Calculated properties

With DFT-HSE06, we obtain for MgSc$_2$O$_4$ [R3m, #160] a formation energy of -3.41 eV per atom.
Calculations on V3O7 [Pbca] with r²SCAN+U yield a volume of 15.3 Å³ per atom.